Simulation summary

- loss of one I atom from adsorbed MoO₂I₂ to the Mo(110) surface, leaving MoO₂I* and I*, at an oxygen precoverage of 10.7 atoms per nm², cell cross-section 1.12 nm^2: harmonic transition-state theory on rev-vdW-DF2 (remark: this method missed its lab check on clean surfaces' barriers; the layer rearranges into a higher form than its reference, and a lower one may exist; the layer has a lower arrangement that the search missed; the barrier may be far too high, as the path may not begin at the reactant's lowest pose; no saddle was found on the path) log10 of the reverse rate coefficient in s⁻¹ per surface site at 300 °C, for unit coverages of the reacting species 3.8